## trigonal Y3AsBi2 (space group P-3m1)
hybrid DFT (HSE06) results
theoretical bandgap: 0.00 eV

## Cd3PbSn2S6 (space group Pm)
DFT-PBEsol results
mass density: 6.120 g/cm³
mean nearest-neighbour distance: 2.668 angstrom
a-axis length: 5.751 angstrom
b-axis lattice constant: 3.918 angstrom
lattice parameter c: 11.75 angstrom
conventional unit-cell parameter β: 93.14 deg

## hexagonal VIrCo (space group P6_3/mmc)
SG4 results
mean density of states in a window of roughly ±0.2 eV centred on EF: 0.713 states/eV per atom
GH: 160.6 GPa
isotropic Young's modulus in the Voigt–Reuss–Hill (VRH) scheme: 410.0 GPa
elastic stiffness constant C11: 541.7 GPa
elastic stiffness constant C12: 219.0 GPa
elastic stiffness constant C13: 158.8 GPa

## orthorhombic TiNbMo3Al (space group Amm2)
DFT (r2SCAN) results
mean density of states in a window of roughly ±0.2 eV centred on EF: 0.920 states/eV per atom
isotropically averaged Drude plasma energy: 3.903 eV
⟨ρλ⟩ (orientational average): 11.05 10⁻¹⁶ Ω m²